Calculated properties

rock-salt SnS in Fm-3m by MACE-MPA-0 (machine-learned potential) → formation energy -0.4 eV per atom [experimental value: SnS (Pnma): formation enthalpy = -100 kJ/mol (298 K)]
SnFe6Ge in P4/mmm, No. 123 by DFT (r2SCAN) → formation energy 0.0 eV per atom
Bi3Cu3Ag in I4mm, No. 107 by AM05 (remark: doubtful: it includes the strain energy of another functional's geometry) → formation energy 0.2 eV per atom
TlSbSe2 in R-3m, No. 166 by DFT-PBEsol → formation energy -0.3 eV per atom
CoGd6Te2 in P-62m, No. 189 by MACE-MPA-0 (machine-learned potential) → formation energy -0.7 eV per atom
In4AsSb3 in I-42m, No. 121 by PET-OMat-S (machine-learned potential) → formation energy -0.1 eV per atom
AgNi3 in Pmm2, No. 25 by WC (remark: doubtful: it includes the strain energy of another functional's geometry) → formation energy 0.3 eV per atom
Cd5MgS5Se in Cm by DFT (r2SCAN) → formation energy -0.9 eV per atom
SnNbHf2 in Cmcm, No. 63 by hybrid DFT (HSE06) → formation energy -0.3 eV per atom
C6H10BrNPbS2 in P-1, No. 2 by PET-OMAD-S+D3(BJ) (machine-learned potential) → formation energy -0.2 eV per atom
PtNiAl2 in I-4m2 by hybrid DFT (HSE06) → formation energy -0.9 eV per atom
WHf6Si in Pm-3, No. 200 by r2SCAN+rVV10 → formation energy 0.0 eV per atom
NaHSe in Cc by DFT (r2SCAN) (remark: doubtful: it relaxed to a cell whose proportions differ from the given one's by over 8%) → formation energy -0.7 eV per atom [experimental value: NaHSe (II, R-3m): formation enthalpy = -27.8 kcal/mol]
GaInAl4N2 in P-6m2, No. 187 by r2SCAN+SOC → formation energy -0.4 eV per atom
palladium monoselenide in P63mc, No. 186 by vdW-DF3-opt2 → formation energy 0.0 eV per atom
In2Rb2As2O in C2/m, No. 12 by DFT (LDA) → formation energy -0.9 eV per atom
Mg2Nb2O7 in C2/m by DFT (LDA) (remark: doubtful: it includes the strain energy of another functional's geometry) → formation energy -3.1 eV per atom
Ga7N3As3Sb in Imm2 by DFT-PBEsol → formation energy -0.1 eV per atom
Ga4CoSc5 in P4/mmm, No. 123 by MS-PBEl (remark: doubtful: it includes the strain energy of another functional's geometry) → formation energy -0.6 eV per atom
TlPt2Np2 in P4/mbm, No. 127 by DFT-PBEsol (remark: not the ground state) → formation energy -0.2 eV per atom
NiInLi2F8 in Cmmm, No. 65 by DFT (LDA) (remark: doubtful: it includes the strain energy of another functional's geometry) → formation energy -2.6 eV per atom
SnPd5 in C2/m, No. 12 by MACE-MPA-0 (machine-learned potential) → formation energy -0.4 eV per atom
TeSe in P63/mmc, No. 194 by PET-OMAD-S (machine-learned potential) → formation energy 0.1 eV per atom
Al4NiCo2Ir in R-3m, No. 166 by MS-B86bl (remark: doubtful: it includes the strain energy of another functional's geometry) → formation energy -0.7 eV per atom